{"compound": "a-InGaZnO4 cooled at a rate of 270 × 10¹² K/s", "system": "O atom (neighbours Ga at 1.78 Å (which has 4 O), Ga at 1.95 Å (5 O), Ga at 1.96 Å (5 O)), quenched sample no. 7, free of defects, convolved with a 1 eV broadening function, energies calibrated on the observed peak of ZnO", "method": "r2SCAN with half a core hole", "remark": "such values missed their lab check; a learned potential made the glass", "onset of the O K-edge absorption (where the cross-section reaches 0.25 Mb) [eV]": 532.92, "centroid of the O K-edge absorption (over 528 to 548 eV) [eV]": 539.30, "peak energy of the O K-edge absorption (1st of 4 peaks) [eV]": 535.4, "peak energy of the O K-edge absorption (2nd of 4 peaks) [eV]": 537.7, "peak energy of the O K-edge absorption (3rd of 4 peaks) [eV]": 540.4, "peak energy of the O K-edge absorption (4th of 4 peaks) [eV]": 544.0}
{"compound": "gallium zinc oxide (amorphous, 2 Ga per 1 Zn)", "system": "O atom (neighbours Ga at 1.85 Å (which has 4 O), Ga at 1.91 Å (4 O), Zn at 2.07 Å (4 O), Zn at 2.36 Å (5 O)), quenched sample no. 3, free of defects, convolved with a 1 eV broadening function, energies calibrated on the observed peak of ZnO", "method": "r2SCAN with half a core hole", "remark": "such values missed their lab check; a learned potential made the glass", "onset of the O K-edge absorption (where the cross-section reaches 0.25 Mb) [eV]": 532.84, "centroid of the O K-edge absorption (over 528 to 548 eV) [eV]": 538.91, "peak energy of the O K-edge absorption (1st of 2 peaks) [eV]": 535.7, "peak energy of the O K-edge absorption (2nd of 2 peaks) [eV]": 543.1}